Crystal, Symmetry, Theory, Average volume per atom [Å^3/atom]
BiSc3S6, "P2_1/m, no. 11", HSE, 20.9